Simulation summary

| Formula | Symmetry | Case | Method | Remark | Result |
|---|---|---|---|---|---|
| hexagonal Al3Ni2Sc | P63/mmc | neutral vacant Al site (4-fold site), 48-atom cell, from the pure elements | r2SCAN meta-GGA | - | formation energy 1.85 eV |
| monoclinic Pb2AgZnBa2 | C2/m | - | DFT (PBEsol) | - | formation energy from the elements -0.40 eV/atom |
| FeB-type TiSi | Pnma | (110)-oriented surface, 7.9 Å film | HSE06 hybrid DFT | - | N(E) within ~0.2 eV of E_F 0.368 states/eV per atom |
| rhombohedral Ga4NiRh2La | R-3m | neutral vacant Ga site (13-fold site), 32-atom cell, from the pure elements | PET-OMat-S (machine-learned potential) | - | formation energy 1.76 eV |
| TaW4S8Se2 | P1 | - | HSE12s | doubtful: the average over energy may be far from the value at the Fermi level itself, and can even change the other way | N(E) within ~0.4 eV of E_F 0.185 states/eV per atom |
| tetragonal AlIn2PAs2 | I-4m2 | (100)-oriented surface, 6.2 Å film | DFT-LDA | - | electron affinity (EA) 4.81 eV |
| Ti2VSn2S10 | C2/m | sheet, 1 layer | rVV10 | - | magnetic moment 0.07 μB per atom |
| hexagonal Al2Ti | P63/mmc | - | DFT (PBEsol) | - | formation energy from the elements -0.34 eV/atom |